Calculated properties

Formula & Symmetry & Functional & net magnetic moment μ [Bohr magnetons per atom] \\
\hline
hexagonal B2 Ce1 Fe3 & P6/mmm, #191 & SOGGA & 0.09 \\